orthorhombic NaPd₂PtSi₂ in Imm2 by DFT-r2SCAN => calculated band gap 0.0 eV
Mg11Au4In9 in Cmmm by DFT-r2SCAN => mean Bader charge (Mg) 1.54 e, mean Bader charge (Au) -1.98 e, mean Bader charge (In) -1.00 e
orthorhombic MnCr₂VO₈ in Cmmm by r2SCAN+U => mean Bader basin volume (Mn) 6.7 Å³, mean Bader basin volume (Cr) 7.0 Å³, mean Bader basin volume (V) 6.2 Å³, mean Bader basin volume (O) 10.9 Å³
cubic CaMgRh₄ in F4̄3m by DFT-r2SCAN => electrons per atom (filled shells, Rh 4d) 8.4, band centre from the Fermi level (filled shells, Rh 4d) -2.33 eV
rhombohedral Ag₃Pt₃Te₈ in R3̄m by r2SCAN+rVV10 => calculated band gap 0.0 eV
tetragonal MoCrIr₂ in I4/mmm by DFT-r2SCAN => energy of formation -0.2 eV/atom
tetragonal SrMgBi₂ in I4/mmm by r2SCAN+rVV10 (remark: metallic, and in good metals electrons carry most of the heat) => bulk over shear modulus 1.38, longitudinal sound speed 3.19 km/s, transverse sound speed 1.94 km/s, mean sound speed 2.14 km/s, Debye temperature 202 K, minimum lattice thermal conductivity 0.39 W/(m K)
BaAu2Ge2 in I4/mmm by DFT-r2SCAN => absorption of a small sphere in water (400 to 700 nm) 15 μm²/μm³, absorption of a small sphere in water (700 to 1350 nm) 8.9 μm²/μm³